{"compound": "Al3VO6", "space_group": "R3", "method": "r2SCAN+U", "volume [Å³/atom]": 8.9}
{"compound": "rock salt manganese mononitride", "method": "r2SCAN", "volume [Å³/atom]": 9.2}
{"compound": "TaOBr3 (tantalum(V) oxybromide)", "space_group": "P42/mnm", "method": "r2SCAN+rVV10", "volume [Å³/atom]": 25.8}
{"compound": "Sc3GeN3", "space_group": "Cm", "system": "no spin", "method": "r2SCAN", "volume [Å³/atom]": 13.5}